First-principles data

We ran PBEsol on neutral antisite As on the In sublattice (site 3 of 4) in ordered In0.8Al0.2As in Cm, No. 8 (30-atom cell) (remark: doubtful) and found that its total magnetic moment per cell is 0.003 μB.
We ran rSCAN on a neutral missing Co atom in O3-type sodium cobalt oxide (28-atom cell) (remark: doubtful: the moment doesn't fit the electron count, so bands are partly filled on this k-mesh) and found that its total magnetic moment per cell is 17.69 μB and its largest local magnetic moment (spin contribution) is 2.321 μB.
We ran LAK on a neutral missing Mn atom in manganese sulfide in R-3m, No. 166 (28-atom cell) (remark: doubtful: the moment doesn't fit the electron count, so bands are partly filled on this k-mesh) and found that its total magnetic moment per cell is 3.398 μB and its largest local magnetic moment (spin contribution) is 4.339 μB.
When the neutral N self-interstitial in ScIn4GaN6 in C2/m, No. 12 (24-atom cell) is calculated with PBEsol (remark: doubtful), the total magnetic moment per cell is 0.498 μB and the largest local magnetic moment (spin contribution) is 0.110 μB.
We ran r2SCAN+rVV10 on As on the Te site (site 1 of 4) in ordered W0.75Mo0.25Te2 in P-6m2, No. 187 (12.5% As) (remark: doubtful: the cells may differ in a second way, such as a distortion that only some of them made, so their differences needn't come from the stated change) and found that its total magnetic moment per cell is 0.406 μB and its largest local magnetic moment (spin contribution) is 0.162 μB.
We ran PBE on neutral antisite Ag on the Ga sublattice in tetragonal silver gallium sulfide (32-atom cell) (remark: doubtful) and found that its total magnetic moment per cell is 0.381 μB and its largest local magnetic moment (spin contribution) is 0.027 μB.
When Li on the Zn site in AlGaZnO4 in Imma, No. 74 (1 in 4) is calculated with r2SCAN+rVV10, the total magnetic moment per cell is 0.993 μB and the largest local magnetic moment (spin contribution) is 0.120 μB.
We ran mBJ on Bi on the Si site (site 1 of 2) in ZrSi5N8 in I-4, No. 82 (1 in 10) (remark: doubtful) and found that its total magnetic moment per cell is 1 μB.
We ran PBEsol on N substituting for O (site 3 of 3) in GeSi3O8 in Cmmm (1 in 32) and found that its total magnetic moment per cell is 1 μB and its largest local magnetic moment (spin contribution) is 0.531 μB.
When a neutral missing Al atom in AlBN2 in R3m, No. 160 (28-atom cell) is calculated with r2SCAN, the total magnetic moment per cell is 3 μB.
When a neutral P vacancy (next to 1 Al, 2 Ga and 1 In) in InGaAlP3 in Cm (under +1.6% of biaxial strain in the (100) plane (on the ordered crystal's own axes), 36-atom cell) is calculated with r2SCAN (remark: doubtful: the moment doesn't fit the electron count, so bands are partly filled on this k-mesh), the total magnetic moment per cell is 0.666 μB and the largest local magnetic moment (spin contribution) is 0.088 μB.
When a neutral missing Zn atom in CaZnPI in R3m, No. 160 (28-atom cell) is calculated with r2SCAN+D4 (remark: doubtful), the total magnetic moment per cell is 0.210 μB and the largest local magnetic moment (spin contribution) is 0.029 μB.
We ran PBEsol on a neutral Al vacancy (4-fold site) in La3Al3N2O6 in Cm (28-atom cell) and found that its total magnetic moment per cell is 2.999 μB and its largest local magnetic moment (spin contribution) is 0.761 μB.
When Te on the Br site in a sheet of gold(I) bromide (25% Te) is calculated with AM05 (remark: doubtful: the cells may differ in a second way, such as a distortion that only some of them made, so their differences needn't come from the stated change), the total magnetic moment per cell is 0.094 μB and the largest local magnetic moment (spin contribution) is 0.038 μB.
We ran PBEsol on Mn on the Cd site in ordered CdS0.5Se0.5 in P-4m2, No. 115 (6.25% Mn) and found that its total magnetic moment per cell is 5 μB and its largest local magnetic moment (spin contribution) is 3.996 μB.
We ran PBEsol on C on the N site in ordered Sc0.5In0.5N in R-3m, No. 166 (1 in 14) (remark: doubtful: the moment doesn't fit the electron count, so bands are partly filled on this k-mesh) and found that its total magnetic moment per cell is 0.701 μB and its largest local magnetic moment (spin contribution) is 0.133 μB.
We ran PBE on a neutral missing In atom in InGaAl2O6 in R3, No. 146 (40-atom cell) and found that its total magnetic moment per cell is 2.999 μB and its largest local magnetic moment (spin contribution) is 0.420 μB.
When B on the Si site (site 1 of 2) in ordered Ge0.5Si2.5N4 in I-4, No. 82 (1 in 10) is calculated with PBE, the total magnetic moment per cell is 1 μB and the largest local magnetic moment (spin contribution) is 0.134 μB.
We ran rev-vdW-DF2 on a neutral missing Y atom in M'-yttrium tantalate in P2/c, No. 13 (24-atom cell) and found that its total magnetic moment per cell is 3.001 μB and its largest local magnetic moment (spin contribution) is 0.425 μB.
When a neutral missing Rb atom in Rb3AuO2 in R-3c, No. 167 (24-atom cell) is calculated with PBEsol+D3(BJ), the total magnetic moment per cell is 1 μB and the largest local magnetic moment (spin contribution) is 0.103 μB.
When a neutral missing F atom in hieratite (potassium hexafluorosilicate) (36-atom cell) is calculated with PBE+D3(BJ), the total magnetic moment per cell is 1 μB and the largest local magnetic moment (spin contribution) is 0.093 μB.
When vanadium on the Sn site in HfSnS2Se2 in P3m1, No. 156 (1 in 4) is calculated with HSE06 (remark: doubtful), the total magnetic moment per cell is 0.000 μB and the largest local magnetic moment (spin contribution) is 0.000 μB.
When P on the Se site (next to 3 Sb) in a sheet of InSbSe3 (4.76% P) is calculated with PBE+D3(BJ) (remark: doubtful), the total magnetic moment per cell is 0.000 μB and the largest local magnetic moment (spin contribution) is 0.000 μB.
When a neutral In vacancy in In4PN3 in P-43m (32-atom cell) is calculated with PBEsol, the total magnetic moment per cell is 2.926 μB and the largest local magnetic moment (spin contribution) is 0.591 μB.
When Al on the Hf site in hafnium disulfide in I-42d, No. 122 (25% Al) is calculated with SCAN, the total magnetic moment per cell is 1 μB and the largest local magnetic moment (spin contribution) is 0.299 μB.
We ran r2SCAN on Nb on the Ti site (site 2 of 3) in ordered Hf0.25Ti0.75O2 in P2, No. 3 (1 in 6) and found that its total magnetic moment per cell is 1 μB and its largest local magnetic moment (spin contribution) is 0.318 μB.
When N substituting for O (6-fold site) in Na3In2CoO6 in C2/m (16.7% N) is calculated with r2SCAN, the total magnetic moment per cell is 1 μB and the largest local magnetic moment (spin contribution) is 0.454 μB.
When C substituting for N (next to 3 Si) in Ge3Si3N8 in P-6 (6.25% C) is calculated with LDA, the total magnetic moment per cell is 1 μB and the largest local magnetic moment (spin contribution) is 0.227 μB.
We ran LDA on Te on the I site in antimony selenoiodide in Pnma, No. 62 (12.5% Te) and found that its total magnetic moment per cell is 0.974 μB and its largest local magnetic moment (spin contribution) is 0.579 μB.
We ran PBEsol on N substituting for O (site 4 of 6) in W3MoO12 in P4 (8.33% N) and found that its total magnetic moment per cell is 1 μB and its largest local magnetic moment (spin contribution) is 0.392 μB.
When N on the O site (site 2 of 3) in GeSi2O6 in C2, No. 5 (4.17% N) is calculated with PBE, the total magnetic moment per cell is 1 μB and the largest local magnetic moment (spin contribution) is 0.541 μB.
When neutral antisite Ge on the Se sublattice (site 1 of 3) in La3CuGeSe7 in P63, No. 173 (24-atom cell) is calculated with PBE, the total magnetic moment per cell is 2 μB and the largest local magnetic moment (spin contribution) is 0.390 μB.